DFT results

The reaction [C2H5O]* + Mo(CO)6 → [C2H5O]Mo(CO)5* + CO at a full inhibitor layer of ethanol (bound by EtOH → C2H5O* + ½ H2; 6.7 per nm²) on bare W(110) slab (10 Pa gas pressure, 1.48 nm² cell) was studied in transition-state theory on r2SCAN+rVV10 (remark: not checked against measurements; from a constrained structure, not a true saddle; the final products' energy is unknown; with estimated vibrations), where its log10 of the net rate per site in s⁻¹, ignoring competing reactions (150 °C) equals -54.2, its log10 of the net rate per site in s⁻¹, ignoring competing reactions (250 °C) equals -44.3 and its log10 of the net rate per site in s⁻¹, ignoring competing reactions (350 °C) equals -37.6.
The reaction C5H15N2Si* + H* → CH4 + C4H12N2Si* at a full inhibitor layer of tris(dimethylamino)(methyl)silane (bound by SiMe(NMe2)3 + H* → SiC5H15N2* + C2H7N; 1.4 per nm²) on amorphous SiO2 surface with an OH density of 4.1 nm⁻² (surface cell area 1.45 nm²) was studied in transition-state theory on ωB97M-V//r2SCAN+rVV10 (remark: r2SCAN+rVV10 missed its lab check on layers' densities and losses; one patch of a glass that a learned potential made; the saddle may be that of another motion; the slab has a lower form), where its log10 of the net rate per site in s⁻¹, ignoring competing reactions (150 °C) equals -18.6, its log10 of the net rate per site in s⁻¹, ignoring competing reactions (250 °C) equals -12.3, its log10 of the net rate per site in s⁻¹, ignoring competing reactions (350 °C) equals -8.1 and its log10 of the net rate per site in s⁻¹, ignoring competing reactions (450 °C) equals -5.0.